First-principles data

| crystal | space group | theory | remark | phonon-limited resistivity at 373 K (along a) [μΩ cm] | phonon-limited resistivity at 373 K (along b) [μΩ cm] | phonon-limited resistivity at 373 K (along c) [μΩ cm] | phonon-limited resistivity at 373 K (averaged over directions) [μΩ cm] |
|---|---|---|---|---|---|---|---|
| ScPtGa intermetallic | #62 | RPBE + Boltzmann transport | the same calculation in r2SCAN missed its lab check | 29.5 | 37.9 | 58.8 | 38.8 |
| Pd3Be intermetallic | #63 | r²SCAN + Boltzmann transport | this method missed its lab check | 4.80 | 7.18 | 9.91 | 6.68 |